First-principles data

* SH on clean Cu(111), coverage 1.14 per nm², intact: RPBE shortest bond from adsorbate S to surface Cu 2.32 Å
* Zn at the coincidence interface of Cu(111) with N-terminated TiN(111), substituting on the most open Cu site, one solute atom per 0.66 nm², matched at 4:3 surface cells, rotated by 30°, TiN strained by -2.4% and -2.4%: r²SCAN (remark: not checked against measurements; an idealized interface, with no sites tried inside the TiN) segregation energy from a substitutional site in bulk Cu (negative if bound) 0.00 eV
* amorphous In-Ga-O with In:Ga = 1:5, O atom (bonded to 1 In and 2 Ga; 3.16 Å from the defect) at interstitial H (charge -1; as a hydroxyl; nearest metals Ga at 2.4 Å, Ga at 2.4 Å, In at 2.5 Å, In at 2.6 Å and Ga at 3.0 Å): LAK on r²SCAN geometries (remark: such values missed their lab check; a learned potential made the glass; metals trap two of the electrons, and in HSE06 such forms are almost never as stable as charge +1) quadrupole coupling C_Q of ¹⁷O 2.97 MHz
* single Fe adatom on a free-standing pristine 1T-ZrS2 monolayer: rev-vdW-DF2 on r²SCAN+rVV10 geometries (remark: the same calculation in r2SCAN+rVV10 missed its lab check) binding energy (at its deepest site, against the free atom, positive if bound) 4.23 eV, energy relative to the free atom (at the transition state for passing through) -1.66 eV
* Pt in place of one Si atom in the top plane of the Si-terminated TaSi2(10-12) surface: rev-vdW-DF2 height of Pt above the clean surface's top atoms 0.21 Å, displacement of Pt from the lattice site 0.24 Å, distance from Pt to the nearest Ta 2.66 Å, distance from Pt to the nearest Si 2.67 Å, Bader charge of Pt -0.90 e, largest displacement of a host atom 0.10 Å
* amorphous Al2O3 with 7.2 OH per nm², reaction [C5H7O2]* + Mo(PhEt)2 → [C5H7O2]Mo(PhEt)* + PhEt (Mo(PhEt)2 = bis(ethylbenzene)molybdenum) at a full inhibitor layer of acetylacetone (enol) (bound by Hacac + OH* → C5H7O2* + H2O; 3.6 per nm²), less one molecule per cell,, 1.11 nm² cell, gas at 10 Pa: transition-state theory on HSE06-D3(BJ)//r²SCAN+rVV10 (remark: not checked against measurements; one patch of a glass that a learned potential made; the slab has a lower form; with estimated vibrations) Arrhenius activation energy of desorption of the gaseous product (250 °C) 0.59 eV, log10 of the rate constant of desorption of the gaseous product in s⁻¹ (250 °C) 11.0
* hexafluoroacetylacetone (enol) adsorbed on AlN(0001), with NH2 on three in four of the top Al atoms and NH3 on the rest, coverage 1.00 per nm², reacted: split into C5HO2F6 (unbound) and H (on N), 1 O-H bond opened: rev-vdW-DF2//r²SCAN+rVV10 (remark: not checked against measurements; the slab has an unscreened polarization field; other products may be lower) reactive adsorption energy from the gas (negative if exothermic) -1.18 eV
* reaction Ru(Me-amd)* → Ru(CH3NC(CH3)NCH2)* + H* on Ru(10-11), Me-amd: N,N'-dimethylacetamidinate: r²SCAN+rVV10//rev-vdW-DF2 (remark: this method puts whole depositions too far uphill) reaction energy (each species adsorbed separately) -0.34 eV
* the aqueous equilibrium [Fe(H2O)6]³⁺ + C2H8N2 ⇌ [Fe(C2H9N2)(OH)(H2O)4]³⁺ + H2O, ligand, in any protonation state: ethylenediamine: PBE0-D3(BJ)/SMD//B3LYP-D4 with 12 explicit outer waters (remark: the same calculation in ωB97M-V/SMD missed its lab check; the method's mean absolute error on like measurements is 2.2 log units; a structure keeps a stray imaginary mode) log10 of the binding constant at 25 °C 10.7
* H-terminated Ge(111) (one H per top Ge atom) with 4.8 H per nm² replaced by I, removal of one surface atom as GeI(g), 1.25 nm² cell: HSE06//r²SCAN+rVV10 (remark: not checked against measurements; an upper bound) removal energy (at the easiest site found, with any ligands taken from the surface) 4.50 eV
* V_O near the interface of HfO2/SiO2 on Si0.75Ge0.25(001) pseudomorphically strained to Si, 0.1 Å into the amorphous SiO2 from interface 1, the upper (001) face of Si0.75Ge0.25 against SiO2: TASK (remark: one site in one model; shallow levels aren't counted) stable charge across the gap of Si0.75Ge0.25 0.00 e
* amorphous In-Ga-Zn oxide (In:Ga:Zn = 2:2:1), O atom (bonded to 2 In and 1 Ga at 1.83 to 2.20 Å), defect-free, quenched sample 6: HSE06 on r²SCAN geometries (remark: such values missed their lab check; a learned potential made the glass) quadrupole coupling C_Q of ¹⁷O 4.03 MHz
* the aqueous cleavage of the Si-O bond of SiF3-OSiH3 (a cluster model of SiO2) by water (helped by H2SO4), 3 further explicit waters, etchant at 1 mol/L, its parts already together, associative path: ωB97M-V/SMD//B3LYP-D4 (remark: this method missed its lab check) Gibbs energy of the product complex relative to the separated reactants (25 °C) 38.1 kJ/mol
* O in place of one Si atom 0.7 Å below the Si/Ti-terminated TiSi(210) surface, axes b < c < a, O relaxes off the site: rev-vdW-DF2 (remark: this method missed its lab check on pure metals) substitution energy (O taken from gaseous H2O minus H2, Si returned to solid Si) 0.04 eV, segregation energy (from the like site 5.0 Å deep, negative if this site is favored) -0.39 eV
* the 180° domain wall on (11-20) in wurtzite ZnSe, the armchair inversion boundary, at +3% biaxial strain across the polar axis: r²SCAN (remark: not checked against measurements) wall energy 119.8 mJ/m², barrier for the whole wall to move one step 107.5 mJ/m², change in polarization across the wall 108.8 μC/cm²
* InGaZnO4 (space group P2/m), Zn on Ga's site, with its cations ordered, in its lowest form at each charge: DD-r²SCAN (remark: the supercell may bias an open shell's anisotropy; not checked against measurements) slope of the formation energy with tensile biaxial strain in the (001) plane (charge 0) -39 meV/%, slope of the formation energy with tensile strain under uniaxial stress along [100] (charge 0) -14 meV/%